{"compound": "Cs4RhO4", "space_group": "C2/m", "system": "(010) surface, 6.6 Å film", "method": "AM05", "conduction band minimum below the vacuum level [eV]": 0.45}
{"compound": "monoclinic AsPRh(100)", "space_group": "P2₁/c", "system": "t_film = 10.9 Å", "method": "SCAN+rVV10", "conduction band minimum below the vacuum level [eV]": 5.20}
{"compound": "tetragonal I₅In₄Rb(110)", "space_group": "I4/m", "system": "t_film = 7.7 Å", "method": "LDA", "conduction band minimum below the vacuum level [eV]": 3.09}
{"compound": "orthorhombic bismuth oxide (Bi₂O₃)", "space_group": "Pbcn", "system": "(010) surface, t_film = 10.4 Å", "method": "HISS", "conduction band minimum below the vacuum level [eV]": 1.96}